| Compound | Space group | Case | Theory | Remark | Result |
|---|---|---|---|---|---|
| Cu diffusion along the coincidence interface of Ru(0001) with Si-terminated 3C-SiC(111) | - | domain-matched at 4:3 surface unit cells, 30° twist, SiC carrying strains of 1.4% and 1.4% | DFT (r2SCAN) | this method missed its lab check; an idealized interface; metastable, as the host can rebuild around the defect | activation energy including any defect formation (along [2-1-10]) 3.44 eV; activation energy including any defect formation (along [01-10]) 3.44 eV; activation energy in the easiest direction minus the bulk's -1.30 eV; activation energy in the easiest direction minus the bulk's, plus the segregation energy -2.04 eV |
| hydroxylated monoclinic ZrO2(001), with 7.5 bridging OH per nm², after adsorbing 1.9 HF per nm² | - | 1.07 nm² cell | r²SCAN+rVV10 | from a provisional projection | mean H-O ICOHP (added H bonded to 1 O) -9.28 eV; mean H-O bond order ICOBI (added H bonded to 1 O) 0.78 |
| amorphous In-Ga-Zn-O (In:Ga:Zn = 1:1:2) | - | O atom (neighbours Ga at 1.97 Å (which has 4 O), Ga at 1.98 Å (4 O), Zn at 1.99 Å (4 O), In at 2.31 Å (5 O); 1.99 Å from the defect) at an O vacancy (charge +2; the missing O was bonded to 1 Ga and 3 Zn; nearest metals Zn at 1.7 Å, Zn at 2.4 Å, Ga at 2.4 Å, Zn at 3.0 Å and Ga at 3.3 Å), spectrum broadened by 1 eV, photon energies calibrated using the experimental ZnO peak | r²SCAN with a full core hole | such values missed their lab check; a learned potential made the glass; includes a lasting rearrangement of the glass | onset of the O K-edge absorption (where the cross-section reaches 0.25 Mb) 532.05 eV; centroid of the O K-edge absorption (over 528 to 548 eV) 538.84 eV; peak energy of the O K-edge absorption (1st of 4 peaks) 533.4 eV; peak energy of the O K-edge absorption (2nd of 4 peaks) 538.2 eV; peak energy of the O K-edge absorption (3rd of 4 peaks) 541.9 eV; peak energy of the O K-edge absorption (4th of 4 peaks) 545.4 eV |
| 2H-tungsten(IV) sulfide | - | vacant S site, total magnetic moment 0 μB for q = 0 and 1 μB for q = -1 | DD-r²SCAN | such barriers missed their lab check, and real ones can be far lower | Marcus capture barrier (electron capture at charge 0) 0.30 eV; Marcus capture barrier (hole capture at charge -1) 2.32 eV |
| otherwise H-covered diamond(001)-2×1 | - | reaction PH2* → PH* + H* (decomposition of an adsorbed fragment; the group's H moves to a surface C atom that is bonded to its site) at the two atoms of one dimer (C-PH2 and bare C), 1.01 nm² slab cell | ωB97M-V//r²SCAN+rVV10 | not checked against measurements | reaction energy -1.09 eV |
| O-site F dopant in amorphous InGaZnO (In/Ga/Zn = 3/1/1) | - | 3-fold O site, pre-defect bonds to In of 2.03/2.06/2.09 Å | DFT (r2SCAN) | a learned potential made the glass; not checked against measurements; one site in one model | Fermi level, counted upwards from the conduction band minimum, at which the ion takes two electrons and parts into a neutral O vacancy and a distant ion (charge +1) 0.90 eV |
| non-crystalline In-Ga oxide of metal composition In:Ga = 1:5 | - | O atom (neighbours Ga at 1.88 Å (which has 4 O), Ga at 1.92 Å (4 O), In at 2.25 Å (5 O); H at 2.25 Å; 2.25 Å from the defect) at interstitial H (charge -1; as H on metal; nearest metals Ga at 1.7 Å, In at 1.8 Å, Ga at 2.3 Å, In at 2.8 Å and Ga at 3.6 Å) | HSE06 ΔSCF on r²SCAN geometries | not checked against measurements; a learned potential made the glass; usually not the lowest form at this charge; without the cell's charged background, about 0.2 eV higher per unit of positive charge | core-level O 1s binding-energy shift (relative to its element's mean in the defect-free film) -0.40 eV |
| Be-doped SiGe (F-43m, 6.25% of Ge sites substituted, 1.5×10²¹ cm⁻³) | - | ordered alloy, periodic dopants in charge state q = 0, undoped lattice parameters from r2SCAN, w/o SOC | DFT (r2SCAN) | the same calculation in HSE06 missed its lab check | optical effective mass of the holes 0.395 m_e; unscreened plasma energy 3.20 eV |
| O-doped InN (P63mc, 6.25% of N sites substituted, 2.0×10²¹ cm⁻³) | - | neutral dopants in a periodic supercell, undoped r2SCAN lattice parameters, without SOC | TASK on r²SCAN geometries | the same calculation in HSE06 missed its lab check | computed change in the band gap (undoped host with as many electrons in jellium) -0.103 eV; rise of the absorption edge (undoped host with as many electrons in jellium) 2.265 eV; optical effective mass (undoped host with as many electrons in jellium) 0.525 m_e; unscreened plasma energy (undoped host with as many electrons in jellium) 2.29 eV |
| non-crystalline Ga-Zn oxide of metal composition Ga:Zn = 5:1 | - | Ga atom (bonded to 4 O at 1.82 to 1.94 Å), non-defective cell, melt-quench realization 6 | DFT (r2SCAN) | such values missed their lab check; a learned potential made the glass | quadrupole coupling C_Q of ⁷¹Ga -23.6 MHz; field-gradient asymmetry η 0.66 |
| quartz (silicon(IV) oxide) | P3₂21, #154 | Mg-for-Si substitution paired with a P-for-Si substitution, total magnetization (μB): 0 for q = +1, 1 for q = 0, metastable minimum for q = 0 | DD-r²SCAN | it has rearranged away from the named sites | transition level above valence band (+1/0) 2.57 eV; transition level below conduction band (+1/0) 8.02 eV |
| single Fe adatom on the Fe(110) surface | - | - | RPBE | the same calculation in r2SCAN+rVV10 missed its lab check on barriers | hopping diffusion barrier in the easiest direction 0.235 eV |